First-principles data

one Cs atom on free-standing monolayer 1T-TiS2 with two S vacancies, one in each face and as close as they can be | HSE06+rVV10 on r²SCAN+rVV10 geometries (remark: not checked against measurements; the empty opening is metastable; assumes that the spin changes freely) | cross-layer diffusion barrier starting at the landing site 3.55 eV
decomposition of CH3OH* to CH2OH* + H* over Ru(0001) in the presence of coadsorbed cyclopentadienyl (Cp) at 1.9 nm⁻², in-plane cell area 1.59 nm² | rev-vdW-DF2 (remark: this method missed its lab check on clean surfaces' barriers; any barrier to entering the layer is left out) | transition-state energy referenced to the vapor-phase reactant 0.10 eV
wurtzite GaN [P63mc], W on Ga's site, charge +1, spin 1, about C3v symmetry, nucleus: N with 4 Ga at 1.93 to 1.96 Å, 4.48 Å from the atom with the most spin, mean of 6 alike | DD-PBE0 on HSE06 geometries | a_iso(¹⁴N) 0.68 MHz | axial part b of the ¹⁴N hyperfine interaction (A∥ = a_iso + 2b) 0.11 MHz | ¹⁴N nuclear quadrupole coupling constant 0.08 MHz | net spin within the atom's Voronoi cell 0.003 electrons
amorphous 1:3:6 indium-gallium-zinc oxide, Ga atom (bonded to 5 O at 1.85 to 2.02 Å), pristine, quenched model 5 | HSE06 on r²SCAN geometries (remark: such values missed their lab check; a learned potential made the glass) | ⁷¹Ga quadrupole coupling C_Q (eQV_zz/h) -17.4 MHz
pristine (110) face of RuAl, ordered monolayer of the phosphonic acid C11H26NO3P (R-PO(OH)2 → RPO3H* + ½ H2, R = 11-aminoundecyl) | BEEF-vdW on rev-vdW-DF2 geometries (remark: not checked against measurements; r2SCAN+rVV10's magnetism here may be an artefact; a small difference, which magnifies errors) | reaction energy ΔEr per molecule inserted into the monolayer (from 3.19 to 3.99 molecules/nm², negative if downhill) -1.6 eV
Co [No. 194], He at a vacancy trap site, FM, He coordinated by 12 Co | RPBE (remark: rough, from a coarse k-mesh) | defect relaxation volume 1.4 Å^3
non-polar orthorhombic (Pbcn) Hf0.5Zr0.5O2 with N on 3.12% of the anion sites and F on 3.12% of the anion sites, zero stress, one Hf16Zr16O60N2F2 special quasirandom structure (SQS) | r²SCAN+rVV10 | Q_Bader(Hf), mean 2.72 e | Q_Bader(Zr), mean 2.69 e | Q_Bader(O), mean -1.36 e | Q_Bader(F), mean -0.82 e | Q_Bader(N), mean -1.73 e
adsorbate-free Rh(111), Cl atom (bonded to Mo, and to Rh of the surface; one of 2 alike) of intact adsorbed MoOCl4, coverage 1.01 × 10¹⁴ cm⁻² | PBEsol ΔSCF on r²SCAN+rVV10 geometries (remark: its lab check passed, but had no case like this; at best metastable, as a reacted form is lower) | Cl 2p3/2 BE (vs. EF, one-point calibration to experiment) 198.39 eV
β-Si3N4(0001) with 6.0 NH2 and 6.0 NH per nm², band of the C-H stretch of CH2 bonded to C and N (the higher in wavenumber of 2 such; one mode per cell) at the reacting site before the step N-Hf(NH2)(NEtMe)2* + NH3 → N-Hf(NH2)2(NEtMe)* + HNEtMe (earlier: Hf(NEtMe)4 binds at N-H and loses NEtMe as HNEtMe, then NH3 replaces the grafted group's NEtMe with NH2, releasing HNEtMe), 1.5 nm² cell | PBEsol | mean length of the bonds involved in the stretch 1.107 Å
gas-phase proton-transfer reaction Nb(CH3)3Cl2 + HI → Nb(CH3)3ClI + HCl | PBE0-D3(BJ)//ωB97X-D3(BJ) (remark: the same calculation in ωB97M-V missed its lab check on activation energies) | activation enthalpy at 298 K relative to the separated reactants on the singlet surface 40.4 kJ mol⁻¹
rutile O2Sn, point defect N_i, lowest-energy structure on the migration pathway | HSE06 (remark: not checked against measurements) | charge-state +3 relaxation volume, Fermi level pinned to the valence band edge 11.2 Å^3 | defect relaxation volume in charge state +3 at EF = E_CBM 37.7 Å^3
Si(100)-(2×1):F with one F per dimer atom, etch step (*O)(*Si)(*SiF)SiF + HF(g) → (*O)(*Si)SiF2 + *SiHF (HF breaking the Si-Si dimer bond; O inserted in one of its back bonds), simulation cell of 1.18 nm² | HSE06-D3(BJ)//r²SCAN+rVV10 with a CCSD(T) cluster correction (remark: not checked against measurements) | pre-reaction adsorption energy (negative = favorable) -0.35 eV
a-GaZnO (Ga:Zn = 1:2), Zn atom (bonded to 4 O; 3.90 Å from the defect) at an O vacancy (charge +2; the missing O was bonded to 1 Ga and 2 Zn; nearest metals Ga at 1.9 Å, Zn at 2.6 Å, Zn at 3.0 Å, Ga at 3.0 Å and Zn at 3.6 Å) | HSE06 on r²SCAN geometries (remark: such values missed their lab check; a learned potential made the glass) | ⁶⁷Zn quadrupolar coupling constant C_Q -30.8 MHz
amorphous In2O3, O atom (bonded to 5 In; to 3 In without the defect; 3.09 Å from the defect) at interstitial H (charge -1; as a hydroxyl; nearest metals In at 2.4 Å, In at 2.5 Å, In at 2.7 Å, In at 2.9 Å and In at 2.9 Å) | HSE06 on r²SCAN geometries (remark: such values missed their lab check; a learned potential made the glass; it may ionize in a larger cell; metals trap two of the electrons, and in HSE06 such forms are almost never as stable as charge +1; includes a lasting rearrangement of the glass) | C_Q (e²qQ/h) of ¹⁷O -1.51 MHz
amorphous 3:2:1 indium-gallium-zinc oxide, O atom (bonded to 2 In and 2 Ga; 3.95 Å from the defect) at an O vacancy holding two H (charge +2; as one H on metal and a hydroxyl; the missing O was bonded to 2 In and 1 Ga; nearest metals In at 2.0 Å, In at 2.1 Å, Ga at 2.8 Å, Ga at 3.0 Å and Ga at 3.4 Å) | HSE06 on r²SCAN geometries (remark: such values missed their lab check; a learned potential made the glass) | C_Q (e²qQ/h) of ¹⁷O -2.19 MHz
corundum (Al2O3), nearest-neighbor Zn_Al–N_O pair, charge 0, spin 1, about C1 symmetry, nucleus: O with 4 Al at 1.85 to 2.01 Å, 2.63 Å from the atom with the most spin | DD-PBE0 on HSE06 geometries | ¹⁷O isotropic hyperfine coupling constant -4.96 MHz | anisotropic ¹⁷O hyperfine coupling constant b (A∥ = a + 2b) -3.79 MHz | oxygen-17 quadrupole coupling constant (QCC) 2.08 MHz | net spin within the atom's Voronoi cell 0.038 electrons
decomposition of adsorbed SiBr2I2 to adsorbed SiBrI2 and adsorbed Br on silicon-terminated HfSi(210) (indexed with b < c < a) | harmonic transition-state theory on optB88-vdW//rev-vdW-DF2 (remark: the same calculation in rev-vdW-DF2 missed its lab check on barriers; it probably has a faster way to split) | log10(k_rev/s⁻¹) at 300 °C, per site at unit coverages 6.8 | log10 of the reactive sticking coefficient at 300 °C 0.0
ordered Hf0.5Zr0.5O2 [No. 2], point defect Rh_Zr, chemically ordered alloy | r2SCAN | rhodium Bader net charge at a total defect charge of +2 1.95 e | rhodium Bader net charge at a total defect charge of +1 1.82 e | rhodium Bader net charge at a total defect charge of 0 1.67 e | rhodium Bader net charge at a total defect charge of -1 1.40 e | rhodium Bader net charge at a total defect charge of -3 0.61 e | rhodium Bader net charge at a total defect charge of -5 -0.14 e
subsurface interstitial H under the Cu(100) surface, the most weakly bound atom of an adsorbed layer of 15.4 H atoms/nm² (9 per cell), with the others left on the surface, most stable site 2.15 to 4.3 Å deep | rev-vdW-DF2 (remark: metastable, as a structure with another adatom moved lies lower) | vertical offset of H above the highest atoms of the clean substrate -3.49 Å | H–Cu nearest-neighbour distance 1.84 Å | distance from H to its nearest H neighbor in the adlayer 4.85 Å | Bader net atomic charge Q(H) -0.21 e
amorphous 2:3:1 indium-gallium-zinc oxide, O atom (neighbours In at 2.06 Å (which has 6 O), In at 2.09 Å (4 O), In at 2.12 Å (6 O); 3.33 Å from the defect) at an O vacancy with one H 4.0 Å away (charge 0; as H on metal; the missing O was bonded to 2 In and 2 Ga; the metals nearest to the vacant site are In at 1.7 Å, Zn at 1.8 Å, Ga at 2.2 Å, Ga at 3.2 Å and Ga at 3.6 Å) | LAK on r²SCAN geometries (remark: a learned potential made the glass; it may ionize in a larger cell; this form is never the stable one in HSE06) | integrated s spin density within the atom's PAW sphere 0.006 electrons | p contribution to the atom's net spin in its projector augmented-wave (PAW) sphere 0.053 electrons
an adatom of B on free-standing monolayer 2H-MoSe2 | r²SCAN+rVV10 (remark: the same atoms are lower as another defect; not checked against measurements) | binding energy of the free neutral atom to the sheet (positive if bound) 2.67 eV
antiparallel bilayer of Sb2Te3 in AbCaB CbAcB stacking, stacking listed bottom to top, anions in uppercase | HSE06 on r²SCAN+rVV10 geometries (remark: not checked against measurements) | difference in mean electrostatic potential at the atomic sites (upper layer minus lower) 43.1 mV
the reaction Ir(MeCp)(cod)* + O* → Ir(MeCp)* + cyclo[CH(O)CH2CH2CHCHCH2CH2CH]* on Ir(111) precovered with 5.0 O per nm², 1.61 nm² cell, cod: 1,5-cyclooctadiene | RPBE//rev-vdW-DF2 (remark: DFT didn't follow the whole path) | energy barrier measured from the isolated adsorbed reactants 2.24 eV
wurtzite AlN with Ca on 16.7% of the cation sites and Zr on 16.7% of the cation sites, (0001) film at +2% biaxial strain, one quasi-random Al32Ca8Zr8N48 cell, uniform polarization reversal through the layered hexagonal structure | r²SCAN+rVV10 (remark: not checked against measurements) | energy barrier to polarisation reversal, ΔEb 198.6 meV per formula unit | total energy change on polarization reversal with the dopant configuration frozen -17.6 meV per formula unit | spontaneous polarisation along c, taken as half the switched charge 99.6 μC/cm²